GGA-PBEsol run on Ag5Sn (space group C2/m) finished: E_form = -0.03 eV per atom
GGA-PBEsol run on Ti3FeIr2 (space group P4/mmm), (101) surface, 14.0 Å film finished: workfunction = 3.79 eV